{"formula": "the gas-phase protolysis WCl2F4 + HCl → WCl3F3 + HF", "xc": "CCSD(T)//ωB97X-D3(BJ)", "remark": "the same calculation in ωB97M-V missed its lab check on activation energies; its basis overbinds saddles with such heavy atoms, so the barrier is probably too low", "activation enthalpy at 298 K relative to the separated reactants on the singlet surface [kJ/mol]": 101.2}
{"formula": "H3PO4-aided hydrolysis (aq) of Si-O in SiF2-O, ring SiF2O(SiH2O), strained SiO2 cluster model", "case": "associative pathway, 3 additional explicit waters, etchant concentration 1 mol/L", "xc": "ωB97M-V/C-PCM//B3LYP-D4", "remark": "this method missed its lab check; the change with temperature is unreliable; rough, as its top isn't a saddle", "log₁₀(k_TST/s⁻¹) per bond (80 °C, [etchant] = 1 M)": 7.1, "log₁₀(k_TST/s⁻¹) per bond (160 °C, [etchant] = 1 M)": 6.6}
{"formula": "SiC", "sg": "F-43m", "case": "interstitial B at the C core of the 90° Shockley partial, Burgers vector 1/6⟨112⟩, line along ⟨110⟩, glide plane (111), core structure: glide set, with the double-period reconstruction, one defect per 12.3 Å of line", "xc": "HSE06 on r2SCAN geometries", "remark": "the same calculation in r2SCAN missed its lab check in Si", "defect–dislocation interaction energy at E_F = E_g/2 above the VBM, attraction counted as positive, charge +1 at the core and +3 in bulk [eV]": 4.20, "defect–dislocation binding energy for q = +1, positive for attraction [eV]": 4.94}
{"formula": "(0001)-oriented beta-Si3N4 with surface concentrations of 6.0 NH2/nm2 and 6.0 NH/nm2", "case": "reaction N-Zr(NMe2)3* + NH3 + NH3 → N-Zr(NH2)(NMe2)2* + HNMe2 + NH3 (co-reactant's ligand exchange; following N-H* + Zr(NMe2)4 → N-Zr(NMe2)3* + HNMe2; the grafted Zr is bonded to one NH and one NH2 of the surface), in-plane supercell area of 1.50 nm²", "xc": "r2SCAN+rVV10", "remark": "not checked against measurements; includes a rearrangement of the surface", "E_coads of both molecules prior to reaction, negative for binding [eV]": -0.97}
{"formula": "isolated AlN(0001) slab of 7 cation planes built from the P6_3mc wurtzite phase", "case": "2×2 cell, 3 OH⁻ on the positive face and 3 H⁺ on the negative face, 1 Lu substituting Al per 33 Å² cell, dopants in the middle layers", "xc": "r2SCAN+rVV10", "remark": "not checked against measurements; sensitive to the arrangement of H; the k-mesh can miss a band edge; 4f levels left out", "ionization energy at the positive polar face [eV]": 5.38, "IP (P⁻ surface) [eV]": 3.65, "electron affinity of the positive polar surface [eV]": 2.52, "electron affinity χ of the negatively poled surface [eV]": 0.78, "calculated bandgap (counting any surface states) [eV]": 2.9}
{"formula": "theta-Al2O3", "sg": "C2/m, No. 12", "case": "substitutional silicon on the aluminum site, Cs-symmetric defect, net charge +1", "xc": "RPBE at r2SCAN's lattice", "⟨d(Si–O)⟩ over 4 O neighbors of the defect Si [Å]": 1.655}
{"formula": "bilayer of GaSe-type Ga2SSe (Se-Ga-Ga-S from the bottom) on GaS in AbbA AbbA stacking", "case": "atomic planes listed from the bottom, A/B/C for anions, layers strained to share one in-plane unit cell", "xc": "LDA", "remark": "not checked against measurements", "ΔE_stack w.r.t. AbbA BccB [meV per unit cell]": 49.07, "interlayer separation measured between the facing planes of atoms [Å]": 3.779, "out-of-plane potential difference (top minus bottom, in vacuum) [mV]": -228.7}
{"formula": "HfZrO4", "sg": "Pc", "case": "Sr on Hf's site next to Ti on Hf's site, an ordered alloy, in its lowest form at each charge", "xc": "HSE06", "remark": "the pair may not be bound; the supercell may bias an open shell's anisotropy; not checked against measurements", "lowest of the three principal elastic dipole components, charge -4, Fermi level pinned to the VBM (positive = lattice dilation) [eV]": 14.5, "second-largest principal value of the elastic dipole tensor P_ij at q = -4 with the Fermi level at the valence band edge (positive sign for expansion) [eV]": 28.6, "highest principal component of the elastic dipole tensor, P_max (charge state -4, Fermi level at the valence band maximum, positive for expansion of the host) [eV]": 40.0}
{"formula": "decomposition of SiBrI3* into SiBrI2* and I* over the Mo/Si-terminated (110) facet of MoSi2 in its tetragonal phase", "xc": "optB88-vdW//rev-vdW-DF2", "remark": "the same calculation in rev-vdW-DF2 missed its lab check; the barrier may be too low, as DFT didn't follow the whole path", "activation energy from the adsorbed reactant [eV]": 0.29, "transition-state energy relative to the gas-phase reactant [eV]": -2.90}
{"formula": "amorphous Ga-Zn oxide (Ga:Zn = 1:1)", "case": "O atom (bonded to 2 Ga and 1 Zn at 1.86 to 1.97 Å), defect-free, quenched sample 6", "xc": "HSE06 on r2SCAN geometries", "remark": "such values missed their lab check; a learned potential made the glass", "¹⁷O NMR quadrupolar coupling parameter C_Q [MHz]": 5.42}
{"formula": "exchange reaction WBr5(g) + GeH4(g) → WHBr4(g) + GeH3Br(g)", "xc": "r2SCAN-D4//ωB97X-D3(BJ)", "remark": "not checked against measurements; strong spin-orbit coupling is left out", "enthalpy change from reactants to products at 298 K [kJ/mol]": 8.4}
{"formula": "amorphous In-Ga oxide (In:Ga = 1:2)", "case": "metal atom (of those within 4 Å) whose 1s level changes most at interstitial H (charge +1)", "xc": "r2SCAN", "remark": "such values missed their lab check, which had only other elements; a learned potential made the glass; some sites aren't minima in HSE06; some sites include a lasting rearrangement of the glass", "average magnitude of C_Q = e²qQ/h for ¹¹⁵In over 11 sites where the species is In [MHz]": 241, "lower end of the range of ¹¹⁵In C_Q magnitudes at 11 indium sites [MHz]": 145, "¹¹⁵In quadrupole coupling e²qQ/h (C_Q), largest magnitude among 11 sites occupied by In [MHz]": 425, "variability (1 SD) in the magnitude of the ¹¹⁵In QCC (C_Q) across 11 In-occupied sites [MHz]": 86, "absolute value of C_Q(¹¹⁵In), averaged over the 3 sites with 5-fold oxygen coordination [MHz]": 208, "absolute value of C_Q(¹¹⁵In), averaged over the 7 sites with 6-fold oxygen coordination [MHz]": 251}
{"formula": "Ru(C6H6)(chd) adsorbed on Ru(10-15) precovered with 1.2 chd per nm²", "case": "1.69 nm² cell, chd: 1,3-cyclohexadiene", "xc": "r2SCAN+rVV10//rev-vdW-DF2", "remark": "the same calculation in rev-vdW-DF2 missed its lab check on clean surfaces; an adsorbate's ring lies on the surface, and has nearly left its metal; an adsorbed state may be short-lived", "change in adsorption energy relative to the clean surface (positive = weaker binding) [eV]": 0.93}
{"formula": "reaction Ti(CH3NCH2)(N(CH3)2)2(Cp)* → Ti(N(CH3)2)2(Cp)* + CH3NCH2* on Si/Ti-terminated C54-TiSi2(131) (axes a < b < c)", "xc": "optB88-vdW//rev-vdW-DF2", "remark": "this method puts whole depositions too far uphill; a bond is so stretched that an adsorbate may be little more than its pieces", "reaction energy relative to isolated adsorbed species, without coadsorbate interactions [eV]": -1.73}
{"formula": "TaC", "sg": "Fm-3m, No. 225", "case": "freestanding 1.93 nm thick membrane with (111) surface orientation, made, 15 atomic planes, top and bottom surfaces terminated by tantalum", "xc": "r2SCAN", "optimized spacing between layers 1 and 2, counted from the top surface [Å]": 1.138, "optimized spacing between layers 2 and 3, counted from the top surface [Å]": 1.305, "optimized spacing between layers 3 and 4, counted from the top surface [Å]": 1.320}
{"formula": "wurtzite GaN", "sg": "P63mc", "case": "interstitial Rh, charge 0, spin 1/2, about C1 symmetry, nucleus: Ga with 4 N at 1.91 to 1.95 Å, 4.16 Å from the atom with the most spin", "xc": "HSE06", "remark": "the isotropic part lacks core polarization", "smallest-magnitude principal value of the ⁶⁹Ga hyperfine tensor [MHz]": 60.9, "⁶⁹Ga A-tensor eigenvalue of intermediate magnitude [MHz]": 60.9, "⁶⁹Ga A-tensor eigenvalue of largest magnitude [MHz]": 75.9}
{"formula": "AlF3 (bulk)", "sg": "R-3c", "case": "etch reaction AlF3(s) + 3 iPrOH(g) → Al(OiPr)3(g) + 3 HF(g)", "xc": "HSE06-D3(BJ)//r2SCAN+rVV10", "remark": "only r2SCAN+rVV10 has a lab check's verdict", "overall energy of reaction per atom etched [eV]": 4.52}
{"formula": "an O vacancy near the interface of Al2SiO5 on GaN(0001)", "case": "2.5 Å into the amorphous Al2SiO5 from interface 2, the N face, (000-1), of GaN against Al2SiO5, at a site bonded to 1 Al + 1 Si, Fermi level at the VBM of GaN, against O2 molecules", "xc": "HSE06", "remark": "one site in one model; not converged with the cell's size; not checked against measurements", "defect formation energy in charge state +1 [eV]": 2.94, "defect formation energy in charge state 0 [eV]": 4.99}
{"formula": "IrO2", "sg": "P4_2/mnm, No. 136", "case": "C bound to the O vacancy, C adjacent to 3 Ir and 1 O, including the cost of creating the vacancy, CH4 as C source with H2 as by-product, elemental reservoir for the removed O", "xc": "r2SCAN", "remark": "not checked against measurements", "solution energy without ZPE correction [eV]": 4.30, "dissolution energy including zero-point vibrational energy [eV]": 3.77}
{"formula": "the first transition state in the aqueous cleavage of the Al-O bond of Al(OH)2(H2O)-OAl(OH)2(H2O) (a cluster model of Al2O3) by H2SO4", "case": "3 further explicit waters, etchant at 1 mol/L, its parts already together, a path on which the metal first binds the new group; at this point: Al-O forms and H transfer", "xc": "ωB97M-V/SMD//B3LYP-D4", "Wiberg bond order (WBO) of the aluminum–oxygen bond to the leaving group": 0.43, "intrinsic atomic orbital partial charge on the central aluminum atom [e]": 1.49, "partial charge on the leaving oxygen from intrinsic atomic orbital analysis [e]": -0.91, "Wiberg bond index of the forming Al–O bond": 0.20}
{"formula": "unpassivated MgO(100) surface", "case": "ligand transfer O* + SOF2 → O-SOF* + F*, which hands F to a top Mg atom (originally bonded to 5 O), surface area of 1.41 nm² per cell", "xc": "rev-vdW-DF2//r2SCAN+rVV10", "remark": "not checked against measurements", "adsorption energy E_ads prior to reaction, with negative values for exothermic adsorption [eV]": -1.52, "reaction energy from the separated reactants to the product, at the best site found [eV]": -0.97}
{"formula": "otherwise H-passivated Ge(001)-2×1 surface", "case": "reaction Si2Cl6(g) → SiCl3* + SiCl3* (dissociative adsorption) at the two atoms of one dimer (bare Ge and bare Ge), A = 2.56 nm² per surface cell", "xc": "RPBE//r2SCAN+rVV10", "remark": "not checked against measurements", "E_ads of the unreacted molecule (negative = bound) [eV]": 0.67}
{"formula": "amorphous GaZnO_x (Ga/Zn = 5/1)", "case": "O atom (neighbours Ga at 1.81 Å (which has 4 O), Ga at 1.83 Å (4 O), Ga at 2.23 Å (5 O)), quenched, defect-free, sample ID 6, 1 eV broadening applied, energy calibrant: measured ZnO peak", "xc": "r2SCAN with half a core hole", "remark": "not checked against measurements; a learned potential made the glass", "O K-edge XAS peak cross-section (1st of 4 peaks) [Mb]": 1.11, "X-ray absorption cross-section σ at the 2nd of 4 O K-edge peaks [Mb]": 0.96, "O K-edge absorption cross section at the 3rd of 4 peaks [Mb]": 0.81, "maximum cross-section of the 4th of 4 peaks in the O K-edge absorption spectrum [Mb]": 0.42}
{"formula": "single free-standing layer of hexagonal BN", "case": "one impact of a neutral 50 eV Ar atom, incident at 75° from the normal, on a line that passes 1.94 Å from N at the top and 1.56 Å from B at the top, slab at 0 K, depths below the host's highest atom, negative above it", "xc": "r2SCAN molecular dynamics", "remark": "one trajectory, not a mean", "kinetic energy (KE) of the bombarding particle after 0.8 fs [eV]": 50.03, "kinetic energy (KE) of the bombarding particle after 5 fs [eV]": 50.02, "kinetic energy (KE) of the bombarding particle after 9.2 fs [eV]": 50.00, "kinetic energy (KE) of the bombarding particle after 13.4 fs [eV]": 49.96, "kinetic energy (KE) of the bombarding particle after 17.6 fs [eV]": 49.88, "kinetic energy (KE) of the bombarding particle after 21.8 fs [eV]": 49.72}